SiF3-OAl(OH)3⁻ Si-O bond cleaved by HF in water (cluster model of Al silicate), 1 M etchant, 3 more waters treated explicitly, associative channel | LC-ωPBE-D3(BJ)/SMD//B3LYP-D4 (remark: this method missed its lab check; in ωB97M-V/SMD it lies below a neighboring minimum, so is no barrier from that side; includes the metal's uptake of water; the metal may hold too few waters; forms with a further bridge, which can be much lower, were left out) | Gibbs energy of the fourth transition state relative to the separated reactants (H transfer, 25 °C) -10.1 kJ/mol
N on O's site near the interface of amorphous SiO2 on amorphous InGaZnO4, 1.1 Å into the amorphous InGaZnO4 from interface 2 | HISS (remark: one site in one model; the defect moves or rebonds away from this site; includes a wider rearrangement of the stack; an unsure charge correction; the same calculation in HSE06 missed its lab check) | transition level above valence band of amorphous InGaZnO4 (+5/+4) 1.75 eV
amorphous oxide with a metal composition of In:Ga:Zn = 4:1:1, O atom (bonded to 2 In and 1 Ga; 2.86 Å from the defect) at interstitial H (charge +1; as a hydroxyl; nearest metals In at 2.4 Å, In at 2.6 Å, In at 2.7 Å, Ga at 2.8 Å and Ga at 2.8 Å) | r2SCAN (remark: such values missed their lab check; a learned potential made the glass; includes a lasting rearrangement of the glass) | quadrupole coupling C_Q of ¹⁷O 4.29 MHz | field-gradient asymmetry η 0.15
α-AlF3(01-12) with one added AlF3 unit, ligand transfer F* + B(CH3)3 → CH3* + BF(CH3)2, which hands CH3 to the added Al atom (originally bonded to 5 F), 1.92 nm² cell | transition-state theory on RPBE//r²SCAN+rVV10 (remark: r2SCAN+rVV10 missed its lab check on barriers; a higher saddle may lie on the way; the saddle covers only a later part of the step) | log10 of the rate of crossing the barrier in s⁻¹ (from the gas at 1 Torr, per free site, 150 °C) -11.2 | log10 of the rate of crossing the barrier in s⁻¹ (from the gas at 1 Torr, per free site, 250 °C) -8.8 | log10 of the rate of crossing the barrier in s⁻¹ (from the gas at 1 Torr, per free site, 350 °C) -7.2
bare W(110), surface W atom (bonded to H and 10 W; level with the adsorbate-free surface's top heavy atom) beside intact adsorbed ZnEt2, coverage 0.88 per nm² | r²SCAN ΔSCF on r²SCAN+rVV10 geometries (remark: its lab check passed, but had no case like this; at best metastable, as a reacted form is lower) | core-level W 4f7/2 binding energy (from the Fermi level, calibrated to one measured line) 31.18 eV | core-level W 4f7/2 binding-energy shift (relative to the substrate's own line) -0.21 eV | initial-state part of the W 4f7/2 shift (relative to the substrate's own line) -0.07 eV | final-state (screening) part of the W 4f7/2 shift (relative to the substrate's own line) -0.14 eV
amorphous indium magnesium zinc oxide (In:Mg:Zn = 3:1:2 in atomic ratio) with interstitial hydrogen | r2SCAN (remark: a learned potential made the glass; not checked against measurements; in r2SCAN it would probably ionise first at some sites) | standard deviation over sites of the lowest single-hop barrier (charge -1, H moves among the metals) 0.34 eV
Nd/Al co-doped CaTiO3 perovskite (4 Nd replacing Ca and 4 Al replacing Ti per 8 f.u.), monodomain at 0 K and constant strain, one unstressed quasi-random configuration, SG P1, pseudocubic lattice parameters a ≤ b ≤ c | PBEsol (remark: the same calculation in r2SCAN+rVV10 missed its lab check; the perovskite cell's tilts and polarity may come from its cation order; the cell is polar, so this may be a frozen ferroelectric's response; r2SCAN+rVV10 overestimates undoped CaTiO3's permittivity) | mean static permittivity 41.3 | static permittivity along a 44.9 | static permittivity along b 35.5 | static permittivity along c 43.4
gaseous SbEtCl2, name: dichloro(ethyl)antimony | binary-encounter-Bethe (BEB) theory on G0W0 levels//ωB97X-D3(BJ) (remark: not checked against measurements) | electron energy at the peak of the ionization cross section 66 eV